First-principles data

## elementary step *Hf(NH₃)Cl₄ → *Hf(HCl)(NH₂)Cl₃ on the Hf/N-terminated (100) surface of HfN
optB88-vdW//rev-vdW-DF2 results
remark: the same calculation in rev-vdW-DF2 missed its lab check; the program warned about an electronic state
activation barrier from the adsorbed reactant: 1.64 eV

## SiI₂OH_ads → SiIOH_ads + I_ads on silicon-terminated tetragonal WSi₂(112)
optB88-vdW//rev-vdW-DF2 results
remark: the same calculation in rev-vdW-DF2 missed its lab check; the saddle has no imaginary mode on a rigid slab
activation barrier from the adsorbed reactant: 0.01 eV

## the reaction CHNH2* → CHNH* + H* on Co/Si-terminated CoSi2(110)
optB88-vdW//rev-vdW-DF2 results
remark: the same calculation in rev-vdW-DF2 missed its lab check
activation barrier from the adsorbed reactant: 0.98 eV

## the reaction NH3* → NH2* + H* on Ru(10-15) precovered with 5.9 C2H5 per nm², 1.35 nm² cell
RPBE//rev-vdW-DF2 results
remark: the layer has a lower arrangement that the search missed; the layer rearranges into a higher form than its reference, and a lower one may exist; the search may have missed a lower arrangement of the layer; the reactant is unbound in this method, so this means little
activation barrier from the adsorbed reactant: 1.03 eV

## the reaction Mo((CH3)3CN)(N(CH3)2)* → Mo(N(CH3)2)* + (CH3)3CN* on Mo/N-terminated β-Mo2N(001)
optB88-vdW//rev-vdW-DF2 results
remark: the same calculation in rev-vdW-DF2 missed its lab check; the program warned about an electronic state; a much lower path may exist; an earlier saddle may be higher
activation barrier from the adsorbed reactant: 1.58 eV

## SiH₂I* → SiHI* + H* on Ru/Si-terminated RuSi(110) with the CsCl structure
r2SCAN+rVV10//rev-vdW-DF2 results
remark: the same calculation in rev-vdW-DF2 missed its lab check
activation barrier from the adsorbed reactant: 0.80 eV

## dissociation of adsorbed N₂H₄ into 2 adsorbed NH₂ on Rh(211)
r2SCAN+rVV10//rev-vdW-DF2 results
remark: the same calculation in rev-vdW-DF2 missed its lab check; the slab's lower magnetic state isn't used
activation barrier from the adsorbed reactant: 0.46 eV
energy of the transition state relative to the gas-phase reactant: -1.52 eV

## the reaction MoO2Cl2* → MoOCl2* + O* on Mo(321) precovered with 10.8 O per nm², 1.11 nm² cell
optB88-vdW//rev-vdW-DF2 results
remark: the same calculation in rev-vdW-DF2 missed its lab check on clean surfaces' barriers; the layer rearranges into a higher form than its reference, and a lower one may exist; an adsorbed state may be short-lived; the barrier may be far too high, as the path may not begin at the reactant's lowest pose; the saddle has no imaginary mode on a rigid slab; an earlier saddle may be higher
activation barrier from the adsorbed reactant: 0.72 eV

## the reaction Al(CH3)F2* → AlF2* + CH3* on Al-terminated γ-TiAl(110)
rev-vdW-DF2 results
remark: this method missed its lab check; only an estimate, as no saddle converged
activation barrier from the adsorbed reactant: 0.80 eV
energy of the transition state relative to the gas-phase reactant: -1.09 eV

## CH₂C(CH₂)NH_ads → CH₂C(CH₂)N_ads + H_ads on silicon-terminated NiSi₂(111)
RPBE//rev-vdW-DF2 results
activation barrier from the adsorbed reactant: 1.45 eV

## reaction TiCpNCl3* → TiCpNCl2* + Cl* on N/Ti-terminated TiN(100)
rev-vdW-DF2 results
remark: this method missed its lab check
activation barrier from the adsorbed reactant: 0.44 eV

## the reaction C2H6* → C2H5* + H* on Al/Ir-terminated IrAl(110)
optB88-vdW//rev-vdW-DF2 results
remark: the same calculation in rev-vdW-DF2 missed its lab check
activation barrier from the adsorbed reactant: 0.72 eV
energy of the transition state relative to the gas-phase reactant: 0.44 eV